Calculated properties

crystal, symmetry, case, method, remark, result
"Ni(CO)₄(ads) → Ni(CO)₃(ads) + CO(ads) on NiSi₂(111) (Si termination, Si precoverage 15.6 nm⁻²)", -, 1.15 nm² surface supercell, RPBE//rev-vdW-DF2, "the reactant is unbound in this method, so this means little", activation barrier from the adsorbed reactant 1.08 eV
α-cristobalite SiO₂(101) with a single-silanol density of 4.9 nm⁻², -, "band of the bend of OH bonded to Hf and Si (one mode per cell) at the reacting site before the step O-HfCl3* + H2 → O-HfHCl2* + HCl (earlier: HfCl4 binds at O-H and loses Cl as HCl), 1.6 nm² supercell", DFT-PBEsol, such values missed their lab check in r2SCAN+rVV10, harmonic wavenumber 1152 cm-1
amorphous 5:1:6 indium-gallium-zinc oxide, -, "Zn atom (bonded to 5 O; 2.81 Å from the defect) at an O vacancy with one H 2.7 Å away (charge -1; as H on metal; the missing O was bonded to 1 In and 3 Zn; the metals nearest to the vacant site are Zn at 1.6 Å, Zn at 1.8 Å, In at 2.0 Å, Zn at 2.2 Å and Zn at 3.1 Å)", HSE06 on r2SCAN geometries, "such values missed their lab check; a learned potential made the glass; it may ionize in a larger cell; metals trap two of the electrons, and in HSE06 such forms are almost never as stable as charge +1", quadrupole coupling C_Q of ⁶⁷Zn 28.5 MHz
"reaction in which HF₂⁻, accompanied by NH₄⁺, splits the Si–N bond of the silicon nitride model fragment Si(NHSiH₃)₂(NH₂)-NHSiH₃ in an aqueous medium", -, "reactants plus 3 explicit H2O, preformed etchant complex conc. 1 M, associative mechanism", PBE0-D3(BJ)/SMD//B3LYP-D4, "this method missed its lab check; the change with temperature is unreliable; probably overstates the barrier, as another protonated group would leave first; ωB97M-V's Si-N barriers are far below those from measured etch rates", "log10 of the Eyring rate per bond in s⁻¹ (80 °C, 1 mol/L of preassociated etchant) 6.4"
cubic Y₂O₃, "Ia3̄, #206", "oxygen self-interstitial complexed with a germanium atom occupying an yttrium lattice site, charge 0, spin 1/2, on the Y site with 6 O at a mean 2.28 Å, about C1 symmetry, nucleus: Ge with 4 O at 1.75 to 1.81 Å, part of the defect, 3.83 Å from the atom with the most spin", DFT-HSE06, this charge is never the stable one; the isotropic part lacks core polarization, principal ⁷³Ge hyperfine value (smallest in size) -13.4 MHz; principal ⁷³Ge hyperfine value (middle in size) -13.6 MHz; principal ⁷³Ge hyperfine value (largest in size) -17.4 MHz
interstitial O near the interface of SiO2 on Si(111), -, "0.7 Å into the Si from interface 2, bonded to 2 Si at charge 0, bonded to 2 Si at charge -2", DFT-HSE06, one site in one model; one charge is only metastable; its rebonding leaves an atom further out short of a bond; the defect moves or rebonds away from this site; its depth differs with its charge; this method missed its lab check; includes rebonding, vertical level above valence band of Si (charge -1 to 0) 0.58 eV; relaxation energy after the vertical transition (charge -1 to 0) 2.68 eV; mass-weighted displacement ΔQ between the charge states (0/-1) 18.2 amu^½ Å
the reaction SiH4* → SiH3* + H* on Si-terminated Mo3Si(110) precovered with 17.7 Si per nm², -, 1.35 nm² cell, rev-vdW-DF2, not checked against measurements; the surface itself rearranges; the layer rearranges into a lower form than its reference; the search may have missed a lower arrangement of the layer, reaction energy (each species adsorbed separately) -0.56 eV
"w-Al₀.₆₇Sc₀.₃₃N:(Hf,C) with Hf substituting 8.33% of cations and C substituting 8.33% of anions", -, "fully relaxed, single Al₂₈Sc₁₆Hf₄C₄N₄₄ SQS, single domain", DFT-PBEsol, the same calculation in r2SCAN+rVV10 missed its lab check, "piezoelectric constant d33 50.6 pm/V; piezoelectric constant d31 -17.2 pm/V; piezoelectric constant d15 -1.7 pm/V; piezoelectric constant d33,f of a clamped film (along c) 21.41 pm/V"
β-Ga₂O₃, "C2/m, #12", "sulfur atom occupying an oxygen lattice site, at the O site with 3 Ga neighbors (average distance 1.91 Å), spin moment 0 μB in the +2 charge state and 1 μB in the +1 charge state", DFT-r2SCAN, "one charge is never the lowest (negative U); one vibration describes it poorly; from an extrapolated curve; such barriers missed their lab check, and real ones can be far lower", classical capture barrier from the configuration-coordinate curves (electron capture at charge +2) 0.03 eV; Marcus capture barrier (electron capture at charge +2) 0.00 eV
CH₃CCH₂ on the mixed hafnium/nitrogen-terminated HfN (100) surface, -, -, RPBE//rev-vdW-DF2, the same calculation in rev-vdW-DF2 missed its lab check, formation energy (against CH4(g) and H2(g)) 3.35 eV
formation of Al(CH₂)(CH₃)Cl and OH from Al(CH₃)₂Cl and a free O atom via gas-phase abstraction, -, -, transition-state theory with Eckart tunneling on CCSD(T)//ωB97X-D3(BJ), "this method's rates of abstraction were about tenfold off measurements; in ωB97M-V at 300 °C it's limited by collisions, so only an upper bound; overstated, as the saddle lies below the reactants; the pair may be trapped as a complex", "log10 of the rate constant in cm³ molecule⁻¹ s⁻¹ (100 °C, high-pressure limit) -9.2; log10 of the rate constant in cm³ molecule⁻¹ s⁻¹ (200 °C, high-pressure limit) -9.2; log10 of the rate constant in cm³ molecule⁻¹ s⁻¹ (300 °C, high-pressure limit) -9.1; log10 of the rate constant in cm³ molecule⁻¹ s⁻¹ (400 °C, high-pressure limit) -9.1"
a single Ta adatom on Pt(100), -, -, r2SCAN+rVV10, "the adatom is metastable, as it's lower once it enters or rearranges the surface", distance to the nearest Pt atom (at its lowest site) 2.44 Å; height above the clean surface's outermost atom (at its lowest site) 1.50 Å; Bader charge (at its lowest site) 1.55 e; magnitude of its Hirshfeld spin moment (at its lowest site) 0.00 μB
"Si(110), with one F on each top Si atom", -, "etch step (*Si)(*SiF)SiF2 + HCl(g) → (*Si)SiClF2 + *SiHF (HCl breaking the Si-Si chain bond; once the site has reacted with 1 F2), 1.25 nm² cell", r2SCAN+rVV10, -, length of the new Si-Cl bond in the product 2.02 Å; length of the new Si-H bond in the product 1.48 Å
"TiN/Al₀.₆₇Sc₀.₃₃N/TiN stack in short circuit ((0001)-oriented wurtzite film, Ti-terminated (111) electrodes)", -, "film 8 cation planes thick, ordered alloy, zigzag chains of the rarer cation, NaCl-structure TiN coherently strained to the film, abrupt single-domain model, Mo-substituted first metal plane of the top electrode, P away from the top interface", RPBE on r2SCAN+rVV10 geometries, not checked against measurements; the electrode is strained by up to 5.6%; an electrode reconstructed, shift of the top interface's electron barrier from the unmodified interface's 0.11 eV
amorphous Ga-Zn oxide (Ga:Zn = 1:5), -, "Zn atom (bonded to 4 O; 2.37 Å from the defect) at interstitial H (charge -1; as a hydroxyl; nearest metals Zn at 2.4 Å, Zn at 2.4 Å, Zn at 2.5 Å, Ga at 2.6 Å and Zn at 2.8 Å)", DFT-r2SCAN, "not checked against measurements; a learned potential made the glass; metals trap two of the electrons, and in HSE06 such forms are almost never as stable as charge +1; without the cell's charged background, about 0.2 eV higher per unit of positive charge; with the core hole its sign may differ", initial-state Zn 1s binding-energy shift (relative to its element's mean in the defect-free film) 0.04 eV; initial-state Zn 1s binding-energy shift (relative to the same atom without the defect) 0.01 eV
"Co(0001) slab, initially bare, with H surface coverage of 14.3 atoms per square nanometre", -, surface unit cell of 0.63 nm², r2SCAN+rVV10, from a provisional projection, mean ICOHP of the intact back bonds to Co before the modification (surface Co bonded to 2 H of the added atoms) -1.26 eV; mean ICOHP of the intact back bonds to Co after the modification (surface Co bonded to 2 H of the added atoms) -1.11 eV
TaSi2, P6222, "free-standing 2.4 nm thick (0001) film, 11 atomic layers, 300 K, current along [11-20]", PBEsol + non-self-consistent spin-orbit coupling on rescaled r2SCAN geometries, not checked against measurements, ballistic conductance per width (Fermi level shifted by -0.2 eV) 11.8 G₀/nm; ballistic conductance per width (Fermi level shifted by -0.1 eV) 12.6 G₀/nm; ballistic conductance per width (Fermi level shifted by +0.1 eV) 12.1 G₀/nm; ballistic conductance per width (Fermi level shifted by +0.2 eV) 11.3 G₀/nm
AuAl₂, "Fm3̄m, #225", "Cd solute, chemical-potential range limited by precipitation of the pure elements or by vacancies forming spontaneously, without other compounds as competing phases", DFT-r2SCAN, this method missed its lab check, "equilibrium activation energy of diffusion by Al vacancies, from its most stable site (Au-rich) 2.17 eV; equilibrium activation energy of diffusion by Al vacancies, from its most stable site (Al-rich) 2.98 eV"
amorphous 2:1:1 indium-gallium-zinc oxide, -, "O atom (bonded to 3 In and 1 Ga; 2.61 Å from the defect) at an O vacancy holding one H (charge +1; as H on metal; the missing O was bonded to 1 In, 2 Ga and 1 Zn; nearest metals Ga at 1.8 Å, Zn at 1.8 Å, In at 2.2 Å, Ga at 2.9 Å and In at 3.7 Å)", DFT-r2SCAN, "such values missed their lab check; a learned potential made the glass; the sign means little, as η is near 1", quadrupole coupling C_Q of ¹⁷O 1.67 MHz; field-gradient asymmetry η 0.90
amorphous In-Zn oxide (In:Zn = 5:1), -, "O atom (bonded to 3 In; 3.73 Å from the defect) at interstitial H (charge -1; as a hydroxyl; nearest metals Zn at 2.2 Å, In at 2.3 Å, In at 2.6 Å, In at 2.8 Å and In at 3.4 Å)", LAK on r2SCAN geometries, "such values missed their lab check; a learned potential made the glass; it may ionize in a larger cell; metals trap two of the electrons, and in HSE06 such forms are almost never as stable as charge +1", quadrupole coupling C_Q of ¹⁷O 4.19 MHz
an O dangling bond (backed by one Ge) with Cl in place of the O near the interface of GeO2 on Ge(001), -, 5.0 Å into the amorphous GeO2 from interface 2, DFT-r2SCAN, one site in one model; shallow levels aren't counted, stable charge across the gap of Ge 0.00 e
isolated Si adatom on Al(100), -, -, transition-state theory on RPBE with r2SCAN+rVV10's prefactor, the same calculation in r2SCAN+rVV10 missed its lab check on barriers, rate per path of hopping in the easiest direction (25 °C) 0.0085 s⁻¹; rate per path of hopping in the easiest direction (100 °C) 7.9 s⁻¹; rate per path of hopping in the easiest direction (250 °C) 19000 s⁻¹; rate per path of hopping in the easiest direction (400 °C) 1.5e+06 s⁻¹
clean h-La₂O₃(0001) surface, -, "ordered monolayer of the carboxylic acid C7H6O2 (R-COOH → RCOO* + H*, R = phenyl, H* on a surface anion)", r2SCAN+rVV10 on rev-vdW-DF2 geometries, "not checked against measurements; a small difference, which magnifies errors; at one density or more, includes a rearrangement of the surface", "reaction energy per added molecule (on going from 2.99 to 3.74 per nm², negative if favourable) -2.3 eV; reaction energy per added molecule (on going from 3.74 to 4.99 per nm², negative if favourable) -2.6 eV"
amorphous oxide of In and Zn in the atomic ratio 1:5, -, O atom (of those within 4 Å) whose 1s level changes most at an O vacancy (charge +2), LAK with a full core hole on r2SCAN geometries, such values missed their lab check; a learned potential made the glass; some sites aren't minima in HSE06; some sites include a lasting rearrangement of the glass, "onset of the O K-edge absorption (where the cross-section reaches 0.25 Mb, with 1 eV broadening, calibrated to ZnO's measured peak, mean over the 9 sites where it's bonded to 4 Zn) 531.84 eV; centroid of the O K-edge absorption (over 528 to 548 eV, with 1 eV broadening, calibrated to ZnO's measured peak, mean over 25 sites) 538.44 eV; centroid of the O K-edge absorption (over 528 to 548 eV, with 1 eV broadening, calibrated to ZnO's measured peak, lowest of 25 sites) 538.07 eV; centroid of the O K-edge absorption (over 528 to 548 eV, with 1 eV broadening, calibrated to ZnO's measured peak, highest of 25 sites) 538.88 eV; scatter (1σ) of the centroid of the O K-edge absorption (over 25 sites) 0.22 eV; centroid of the O K-edge absorption (over 528 to 548 eV, with 1 eV broadening, calibrated to ZnO's measured peak, mean over the 3 sites where it's bonded to 2 In and 2 Zn) 538.28 eV"
interstitial hydrogen near the 4H-SiC(11̄00)/SiO₂ interface, -, "site in a-SiO₂ at 1.8 Å from interface no. 2, coordinated by 1 O in the +1 state and by 1 O in the -1 state", DFT-r2SCAN, "one site in one model; involves a charge that breaks a bond of the interface's own; the H stays a proton, with its electrons on the stack's own atoms; the same calculation in HSE06 missed its lab check", transition level above valence band of 4H-SiC (+1/0) 0.33 eV; transition level above valence band of 4H-SiC (0/-1) 1.13 eV
isolated Pd adatom on clean β-Si₃N₄(0001), -, -, r2SCAN+rVV10, "the surface is metastable, as it has a lower form", distance to the nearest N atom (at the easiest hop's saddle) 2.03 Å; height above the clean surface's outermost atom (at the easiest hop's saddle) 0.95 Å; Bader charge (at the easiest hop's saddle) 0.15 e; magnitude of its Hirshfeld spin moment (at the easiest hop's saddle) 0.00 μB
gas-phase protolysis Cu(iPr-amd) + (CH3)3CNH2 → Cu((CH3)3CNH) + HiPr-amd, -, "HiPr-amd: N,N'-diisopropylacetamidine, iPr-amd: N,N'-diisopropylacetamidinate", ωB97X-D3(BJ), -, Cu-N distance (new bond in the first product) 1.83 Å; Cu-N Mayer bond order (new bond in the first product) 0.96; Hirshfeld charge on the Cu in the first product 0.35 e; H-N distance (new bond in the second product) 1.01 Å; H-N Mayer bond order (new bond in the second product) 0.98
H₂PO₄⁻ attack on a Si(CH₂SiH₃)(OH)₂-NHSiH₃ cluster representing SiCN with Si–N bond rupture in aqueous medium, -, "associative pathway, 3 additional explicit waters, etchant concentration 1 mol/L", LC-ωPBE-D3(BJ)/SMD//B3LYP-D4, this method missed its lab check; the change with temperature is unreliable; ωB97M-V's Si-N barriers are far below those from measured etch rates, "log10 of the Eyring rate per bond in s⁻¹ (80 °C, 1 mol/L of etchant) 2.2; log10 of the Eyring rate per bond in s⁻¹ (160 °C, 1 mol/L of etchant) 2.3"
association complex formed by Co(CH₂CHCH₂)(CO)₃ and Al(C₂H₅)₃ in the gas phase before they exchange ligands to yield Co(C₂H₅)(CO)₃ and Al(CH₂CHCH₂)(C₂H₅)₂, -, singlet state, r2SCAN-D4//ωB97X-D3(BJ), not checked against measurements, enthalpy at 298 K relative to the separated reactants -23.7 kJ/mol
"MgZnO₂ (Pmc21) with Ta replacing 6.25% of the Mg atoms, i.e. 1.3×10²¹ Ta atoms per cm³", -, "ordered alloy, periodic array of neutral dopants, at the undoped r2SCAN lattice, site symmetry 1, no spin-orbit coupling", LAK on r2SCAN geometries, "not checked against measurements; another form is close in energy, and other methods may prefer it", calculated mean energy of the Ta d level in the gap (above the valence band edge) 2.23 eV; calculated bottom of the Ta d level in the gap (above the valence band edge) 2.18 eV; calculated top of the Ta d level in the gap (above the valence band edge) 2.27 eV; filling of the Ta d level in the gap 100 %; share on Ta of the Ta d level in the gap 31 %
hydroxylated SnO₂(110) surface of rutile carrying 4.7 terminal plus 4.7 bridging OH per nm², -, "Sn atom (in C2H8NOSn; bonded to O and N, and to 3 O of the surface) of the adsorbed product of the step (O)2Sn(NMe2)2* + H2O → (O)2Sn(NMe2)(OH)* + HNMe2 (earlier: Sn(NMe2)4 binds at O-H and loses NMe2 as HNMe2, then the grafted group loses NMe2 as HNMe2 to another O-H), adsorption density 0.78 nm⁻²", HSE06 ΔSCF on r2SCAN+rVV10 geometries, "its lab check passed, but had no case like this; one NMe2 had taken a further hydrogen beforehand, which the equation doesn't show; its calibration, in a metal, may not carry over; the product may have lower forms", "core-level Sn 3d5/2 binding energy (from the vacuum level of the adsorbate-free surface, calibrated to one measured line) 492.72 eV"
H₃O⁺-promoted hydrolysis of the Si–N bond of the Si3N4 model cluster Si(OH)₃-NHSi(NH₂)₃ in water, -, "associative pathway, 3 additional explicit waters, etchant concentration 1 mol/L", ωB97M-V/C-PCM//B3LYP-D4, this method missed its lab check; ωB97M-V's Si-N barriers are far below those from measured etch rates, "Gibbs energy barrier at 25 °C (largest rise from the reactants or any minimum reached first) 53.7 kJ/mol; log10 of the Eyring rate per bond in s⁻¹ (25 °C, 1 mol/L of etchant) 3.4"